Relaxed structures from a DFT study of the gas-phase oxidative addition Rh(C2H4)2(acac) + Si2H6 → Rh(C2H4)2(SiH3)2(acac); acac: acetylacetonate

They can include metastable forms and fragments. Learned potentials proposed many of the starting structures.

A free molecule (9 C, 21 H, 2 O, 1 Rh and 2 Si atoms, singlet), relaxed in ωB97X-D3(BJ):
35
pbc="F F F"
Rh -0.494 0.487 0.546
C -1.902 -1.082 0.009
H -2.124 -1.678 0.898
H -1.387 -1.601 -0.803
C -2.552 0.119 -0.22
H -3.322 0.464 0.473
H -2.558 0.556 -1.222
C 1.034 1.379 1.897
H 1.458 0.528 2.436
H 0.63 2.194 2.501
C 1.374 1.601 0.573
H 1.21 2.578 0.11
H 2.063 0.931 0.054
C 0.874 -0.116 -3.658
H -0.122 -0.131 -4.126
H 1.296 0.887 -3.827
H 1.516 -0.866 -4.138
C 0.721 -0.335 -2.167
O -0.043 0.489 -1.586
C 1.426 -1.408 -1.575
H 2.036 -2.009 -2.248
C 1.435 -1.795 -0.216
C 2.276 -2.992 0.181
H 2.827 -3.426 -0.663
H 2.985 -2.686 0.965
H 1.617 -3.757 0.62
O 0.809 -1.249 0.738
Si -1.576 2.53 0.544
H -0.709 3.571 1.175
H -1.829 2.98 -0.855
H -2.879 2.612 1.267
Si -1.351 0.361 2.689
H -1.412 1.627 3.474
H -2.756 -0.148 2.652
H -0.568 -0.614 3.501
